First-principles data

Formula & Symmetry & Functional & Result \\
\hline
Rh$_4$Bi$_3$PS$_4$ & R3 & PBEsol & harmonic mean of the directional hole effective masses 0.381 m0; median optical excitation energy 2.049 eV; alloy formation enthalpy from the P213 parent compounds RhBiS and RhPS 73.12 meV per atom \\
Cs$_4$KCuBi$_2$ & R$\bar{3}$m & r²SCAN & harmonic mean of the directional hole effective masses 1.075 m0; alloy formation enthalpy from the R$\bar{3}$m parent compounds Cs$_5$CuBi$_2$ and K$_5$CuBi$_2$ 34.77 meV per atom \\